First-principles data

BEEF-vdW on rev-vdW-DF2 geometries predicts that an ordered monolayer of the thiol C2H6S (R-SH → RS* + ½ H2, R = ethyl) on clean Rh(111) (remark: not checked against measurements; a small difference, which magnifies errors) has a reaction energy per added molecule (on going from 4.02 to 4.60 per nm², negative if favourable) of -1.4 eV and a reaction energy per added molecule (on going from 4.60 to 5.36 per nm², negative if favourable) of -1.2 eV.
PBEsol on r²SCAN+rVV10 geometries predicts that ferroelectric t-BaTiO3(001) (P4mm) between (001)-oriented platinum plates with no voltage across them (17 cation planes thick, ending in TiO2, fcc Pt strained to fit the film, abrupt single-domain model, with Nb in place of all the outermost cations at its top interface, polarized toward the top interface) (remark: not checked against measurements; a band edge may be pinned at the Fermi level) has an out-of-plane electric field in the film (negative if it opposes the polarization) of 0.6 MV/cm.
RPBE//rev-vdW-DF2 predicts that the reaction Ru(dmbd)(CO)2* → Ru(dmbd)(CO)* + CO* on Ru(10-15) (dmbd: 2,3-dimethylbutadiene) (remark: a bond is so stretched that an adsorbate may be little more than its pieces; the path may not begin at the reactant's pose; no saddle, as the path falls straight to the products; the top lies below the separated reactants or products) has an energy of the proposed path's top above the adsorbed reactant of -0.14 eV.
HSE06//r²SCAN+rVV10 predicts that the removal of one surface atom as GeCl3(g) on Ge(111) with a full top-site Cl termination (one Cl per top Ge atom) after adsorbing 6.4 Cl per nm² (1.25 nm² cell) (remark: not checked against measurements; a rebuilt layer, which a real surface needn't reach; an upper bound) has a removal energy (at the easiest site found, with any ligands taken from the surface) of 1.83 eV.
r²SCAN ΔSCF on r²SCAN+rVV10 geometries predicts that a surface Hf atom (bonded to 6 O, and to N of the adsorbate; 0.9 Å below the adsorbate-free surface's top heavy atom; one of 3 alike) beside the adsorbed product of the step Sn(NMe2)4 → Sn(NMe2)3* + NMe2* on clean m-HfO2(-111) (coverage 0.76 per nm²) (remark: its lab check passed, but had no case like this; its calibration, in a metal, may not carry over; the product may have lower forms; less sure for a transition metal in a compound) has a core-level Hf 4f7/2 binding energy (from the vacuum level of the adsorbate-free surface, calibrated to one measured line) of 21.60 eV.
TASK predicts that a missing O atom near the Si(001) interface with nitrided SiO2 (4.0 Å into the amorphous SiO2 from interface 1, at a site bonded to 2 Si) (remark: one site in one model; one charge is only metastable; the same calculation in HSE06 missed its lab check) has a transition level above valence band of Si (+2/+1) of -0.40 eV, a transition level above valence band of Si (+2/0) of -1.17 eV and a transition level above valence band of Si (+1/0) of -1.94 eV.
transition-state theory with Eckart tunneling on ωB97M-V//ωB97X-D3(BJ) predicts that the gas-phase oxidative addition WCp2 + HCl → WHCp2Cl (remark: this method missed its lab check on rates; needs a change of spin, so may be far slower; overstated, as the saddle lies below the reactants; may be far slower at low pressure; strong spin-orbit coupling is left out) has a log10 of the reaction probability per collision (100 °C, triplet path, high-pressure limit) of -2.3, a log10 of the reaction probability per collision (200 °C, triplet path, high-pressure limit) of -2.6, a log10 of the reaction probability per collision (300 °C, triplet path, high-pressure limit) of -2.7 and a log10 of the reaction probability per collision (400 °C, triplet path, high-pressure limit) of -2.8.
HSE06-D3(BJ)//r²SCAN+rVV10 predicts that the reaction O-H* + (O)2HfCl2* → (O)3HfCl* + HCl (later ligand exchange; following O-H* + HfCl4 → O-HfCl3* + HCl and then O-H* + O-HfCl3* → (O)2HfCl2* + HCl; the grafted Hf is bonded to two O and one OH of the surface) on α-Al2O3(0001), hydroxylated, 15.3 bridging OH groups/nm² (1.37 nm² cell) (remark: not checked against measurements; may be largely strain) has a reaction energy (to the separated products) of 2.40 eV, a reaction energy (to the adsorbed products, before desorption) of 1.97 eV and a desorption energy of the gaseous product of 0.43 eV.
r²SCAN + T-matrix predicts that a Co-for-In substitution (Co(In)) in indium phosphide (InP) (charge -1, 3 unpaired electrons) (remark: not checked against measurements; the defect's scattering is probably a little low; a charged defect's resonance can depend on the cell's size; leaves out scattering by the defect's spin or reorientation) has a lowest resonant phonon-scattering frequency (sharp or broad, from the scattering phase shifts) of 3.0 THz.
r²SCAN with semicore states gives an In atom (bonded to 6 O at 2.10 to 2.32 Å) in amorphous InGaO_x (In/Ga = 3/1) (defect-free, quenched sample 8) (remark: such values missed their lab check, which had only other elements; a learned potential made the glass) a quadrupole coupling C_Q of ¹¹⁵In of 191 MHz.
HSE06-D3(BJ)//r²SCAN+rVV10 gives the etch step *NH + HBr(g) → Br (held as an anion, near the surface but with no covalent bond to it) + *NH-H (HBr splitting its H-Br bond) on AlN(10-10), with one OH on each top Al and one H on each top N (0.93 nm² cell) (remark: the surface is metastable, as it has a lower form) a theoretical gap of the thin slab with its surface states (before the step) of 5.85 eV, a highest occupied level of the slab (before the step, relative to vacuum) of -7.55 eV and a lowest unoccupied level of the slab (before the step, relative to vacuum) of -1.69 eV.
ωB97M-V/SMD//B3LYP-D4 gives the aqueous cleavage of the Ge-Ge bond of GeH2(GeH3)-GeH3 (a cluster model of germanium) by HF2⁻ (no further explicit waters, etchant at 1 mol/L, direct path with no adduct) (remark: this method missed its lab check; with so few waters the barrier may be far off; ωB97M-V's barriers for Ge and SiGe are far above those from measured etch rates) a gas-phase electronic part of the Gibbs energy barrier at 25 °C of -11.1 kJ/mol, a continuum solvation part of the Gibbs energy barrier at 25 °C of 106.0 kJ/mol, a zero-point part of the Gibbs energy barrier at 25 °C of 2.0 kJ/mol, a thermal enthalpy part of the Gibbs energy barrier at 25 °C of 3.9 kJ/mol and an entropic (-TΔS) part of the Gibbs energy barrier at 25 °C of 30.9 kJ/mol.
LAK on r²SCAN geometries gives an O atom (neighbours In at 2.04 Å (which has 6 O), In at 2.12 Å (6 O), In at 2.13 Å (6 O); 3.47 Å from the defect) at an O vacancy holding one H (charge +1; as H on metal; the missing O was bonded to 4 In; nearest metals In at 2.0 Å, In at 2.5 Å, In at 2.6 Å, In at 3.4 Å and In at 4.2 Å) in amorphous 10:1:1 indium-gallium-zinc oxide (remark: such values missed their lab check; a learned potential made the glass) a quadrupole coupling C_Q of ¹⁷O of 5.46 MHz and a field-gradient asymmetry η of 0.39.
DFT-r2SCAN predicts that an O atom (bonded to 1 In and 3 Zn; 3.50 Å from the defect) at an O vacancy holding one H (charge -1; as H on metal; the missing O was bonded to 4 Zn; nearest metals Zn at 1.6 Å, Zn at 1.6 Å, Zn at 1.8 Å, Zn at 2.1 Å and Zn at 3.3 Å) in amorphous In-Zn oxide (In:Zn = 1:2) (remark: such values missed their lab check; a learned potential made the glass; it may ionize in a larger cell; metals trap two of the electrons, and in HSE06 such forms are almost never as stable as charge +1) has a quadrupole coupling C_Q of ¹⁷O of 1.48 MHz and a field-gradient asymmetry η of 0.82.
rev-vdW-DF2 gives the reaction Pt(CH3)2(CO)2* → Pt(CH3)2(CO)* + CO* on Si-terminated PtSi(011) (axes b < a < c) precovered with 3.8 CH3 per nm² (1.58 nm² cell) a Pt-C distance in the transition state (breaking bond) of 3.01 Å, a magnitude of the transition state's imaginary frequency (rigid slab) of 62 cm-1, a net Bader charge on the adsorbate in the transition state of -0.94 e and a zero-point correction to the forward barrier of -0.04 eV.
HSE06-D3//r²SCAN+rVV10 gives aniline adsorbed on a free monolayer of MoSe2 (coverage 0.66 per nm², intact) (remark: not checked against measurements) an adsorption energy (negative if bound) of -0.87 eV.